Ta4N5(100) [#87], 10.2 Å thick by HSE06 hybrid DFT → D(E) averaged from about 0.2 eV below to about 0.2 eV above E_F 0.189 states/eV per atom
Ti2FeIr(110) [#225], 6.4 Å thick by rMS-RPBEl (remark: doubtful) → D(E) averaged from about 0.2 eV below to about 0.2 eV above E_F 0.800 states/eV per atom, spin polarization ratio near the Fermi energy -12.75 %, maximum atom-resolved spin moment 1.581 μB